MgBe3SiB3P3O18 (P-6c2)
functional: HSE06
magnetic moment: 0.00 μB per atom

BiV3O6 (P2_12_12_1)
functional: r2SCAN+U+rVV10
magnetic moment: 0.00 μB per atom

B2SeS2 (I-42d)
functional: r2SCAN+rVV10
magnetic moment: 0.00 μB per atom

CuHg (Pm-3m)
functional: r2SCAN+rVV10
magnetic moment: 0.00 μB per atom